Calculated properties

According to r2SCAN, Pd2PtGa [P4/mbm] has a real relative permittivity (n² − k²) at 633 nm of -3.1 and an ε<sub>2</sub> at 633 nm of 26.
At the r2SCAN + spin-orbit coupling level, Na<sub>15</sub>SnGe<sub>8</sub>P [Cmcm, no. 63] shows a valence-band spin-splitting energy of 0.00 meV, a valence-band spin-splitting constant of 0.00 eV Å, a conduction-band spin splitting of 0.00 meV and a spin-splitting parameter α of the conduction band of 0.00 eV Å.
At the r2SCAN+rVV10 level, BaPb<sub>2</sub>O<sub>2</sub>Te [P2<sub>1</sub>/m, no. 11] shows a calculated energy band gap of 1.8 eV.
According to r2SCAN shifted to the HSE06 gap, YAgS<sub>2</sub> [Pnma, no. 62] has a n<sub>a</sub>(589 nm) of 3.15, a n (E ∥ b, λ = 589 nm) of 3.07 and a c-axis refractive index at 589 nm of 2.88.